Computed values

With DFT (PBEsol), we obtain for Cd4 Mg2 Se3 Te3 in P3m1, trigonal (-1.6% uniaxial strain along [11-20]) a strain averaged over the two transverse directions of 0.551 %. With DFT (r2SCAN), we obtain for Al8P2As3Sb3 in P3m1 (-1.2% uniaxial strain along [0001]) a strain averaged over the two transverse directions of 0.238 %. Calculations on In6AlP4As3 in R3m (-0.5% uniaxial strain along [0001]) with DFT (PBEsol) yield a strain averaged over the two transverse directions of 0.120 %. Calculations on Hf1 Ni2 Si2 in I4/mmm, tetragonal (+1% uniaxial strain along [001]) with DFT (PBEsol) yield a strain averaged over the two transverse directions of -0.392 %. With PBE+D3(BJ), we obtain for Bi4 S3 Te3 in R3m, rhombohedral (+1% uniaxial strain along [1-100]) a strain averaged over the two transverse directions of -0.333 %. With DFT (PBEsol), we obtain for wurtzite ZnS in P63mc (-2.4% uniaxial strain along [11-20]) a strain averaged over the two transverse directions of 0.702 %. Calculations on Hf1 O4 Zr1 in P-4m2, tetragonal (+2% uniaxial strain along [001]) with DFT (PBE) yield a strain averaged over the two transverse directions of -0.182 %. Calculations on SnSi4Ge5 in I-4 (+0.5% uniaxial strain along [001]) with DFT (r2SCAN) yield a strain averaged over the two transverse directions of -0.133 %. Calculations on K2GeF6 in P-3m1 (-0.75% uniaxial strain along [0001]) with DFT (PBEsol) yield a strain averaged over the two transverse directions of 0.134 %. Calculations on Mn1 Ni6 Pt1 in P4/mmm, tetragonal (+2% uniaxial strain along [110]) with DFT (PBEsol) yield a strain averaged over the two transverse directions of -0.600 %. With DFT (PBEsol), we obtain for tetragonal LaOF (-1.2% uniaxial strain along [110]) a strain averaged over the two transverse directions of 0.305 %. Calculations on MgSnAs2 in R3m (-4.5% uniaxial strain along [0001]) with DFT (PBEsol) yield a strain averaged over the two transverse directions of 1.010 %. With DFT (PBEsol), we obtain for B4 Rh5 in P6_3/mmc, hexagonal (+2% uniaxial strain along [11-20]) a strain averaged over the two transverse directions of -0.801 %. Calculations on Al1 Ga1 In2 O6 in P-6m2, hexagonal (+0.8% uniaxial strain along [0001]) with DFT (PBE) yield a strain averaged over the two transverse directions of -0.237 %. Calculations on C2 Ge1 Mo1 in P3m1, trigonal (+1.5% uniaxial strain along [0001]) with DFT (PBEsol) yield a strain averaged over the two transverse directions of -0.429 %. Calculations on Ba2 Nb1 O6 V1 in P4/mmm, tetragonal (+0.75% uniaxial strain along [001]) with DFT (PBEsol) yield a strain averaged over the two transverse directions of -0.161 %. Calculations on roquesite (CuInS2) (+0.75% uniaxial strain along [110]) with DFT (PBEsol) yield a strain averaged over the two transverse directions of -0.252 %. Calculations on Hg1 K2 O2 in I4/mmm, tetragonal (+1% uniaxial strain along [110]) with DFT (PBEsol) yield a strain averaged over the two transverse directions of -0.148 %. Calculations on hexagonal TaSi2 (-3% uniaxial strain along [1-100]) with DFT (r2SCAN) yield a strain averaged over the two transverse directions of 0.480 %. With DFT (PBEsol), we obtain for Mg1 O2 Zn1 in P3m1, trigonal (+3% uniaxial strain along [0001]) a strain averaged over the two transverse directions of -0.902 %. With DFT (PBEsol), we obtain for Ag2ZnSnTe4 in I-42m (-4.5% uniaxial strain along [001]) a strain averaged over the two transverse directions of 1.954 %. With DFT (PBE), we obtain for Al2 Ni1 Rh1 in P4/mmm, tetragonal (+1.2% uniaxial strain along [001]) a strain averaged over the two transverse directions of -0.447 %. With PBE+D3(BJ), we obtain for 1T-TaS2 (-0.5% uniaxial strain along [1-100]) a strain averaged over the two transverse directions of 0.087 %. With DFT (PBEsol), we obtain for SnGe3 in P-4m2 (+1% uniaxial strain along [110]) a strain averaged over the two transverse directions of -0.292 %.